{"compound": "B₃P₂N", "space_group": "P3m1, No. 156", "method": "HSEsol", "computed lowest direct band-gap energy E_dir [eV]": 1.932}
{"compound": "Pb₃Sn₂S₂Se₃", "space_group": "R3m, No. 160", "method": "r²SCAN", "computed lowest direct band-gap energy E_dir [eV]": 0.206}